First-principles data

[PBE+D3(BJ)] Sb₂Se₂Te [R3m], Bi_Te center, 14.3% Bi-doped, under +2% (0001) epitaxial strain: lattice constant a = 4.189 Å, lattice constant c = 27.91 Å, mean distance from the doped site to its 3 nearest neighbours = 3.030 Å, change in volume per atom = -0.278 %
[DFT (PBE)] zinc germanium nitride (ZnGeN₂) [P2₁/c]: lattice constant a = 5.552 Å, lattice constant b = 6.449 Å, lattice constant c = 5.528 Å, density = 5.573 g/cm³, mean distance to the nearest neighbour = 1.911 Å, β of the conventional cell = 91.25 °